According to r²SCAN, the (20-1) surface of Y4Ga2O9 in P21/c has a r2SCAN energy change on adsorption of H2 without dissociation of -0.24 eV.
At the r²SCAN level, TiNi15Si4 in P4/mmm shows a B_0 of 235 GPa.
At the HSE06 with spin-orbit coupling level, LiIn5Se4S4 in F-43m, No. 216 shows an offset of the lowest direct bandgap above the fundamental bandgap (HSE06 hybrid functional with spin–orbit interaction) of 0.03 eV and an E_g(HSE06) − E_g(HSE06+SOC) of 0.06 eV.
At the r²SCAN level, the (101) PbO surface in I4_1/a, No. 88 shows a surface formation energy of 0.30 J/m².